Simulation summary

compound & symmetry & case & method & remark & result \\
\hline
HfWO5 & Pmn21 & at 8 GPa & PET-MAD-S 1.6 (machine-learned potential) & - & volume 13.6 Å³/atom \\
LuLaO₃ & P6₃/mmc & - & DFT (PBE) & - & electron effective mass 0.44 m_e \\
Sn₂TeSe & Pmc2₁ & - & rev-vdW-DF2 & - & formation energy -0.36 eV/atom \\
GeSi₇C₈ & P3m1 & -2.25% uniaxial strain along [0001], other dimensions held & HSE06@PBE & - & calculated smallest direct gap 4.329 eV \\
SeO₂ & P4₃2₁2 & - & HSE06@PBE & - & calculated band gap 3.65 eV \\
HfSnS4 & Pc & - & GW (G0W0 from PBE) & - & calculated band gap 0.79 eV \\
WNbO₅ & Amm2 & - & LAK & - & density of states within about 0.2 eV of the Fermi level 0.529 states/eV per atom \\
SnCr₃P & P4̄2₁m & - & DFT-LDA & doubtful & magnetic moment 0.18 μB/atom \\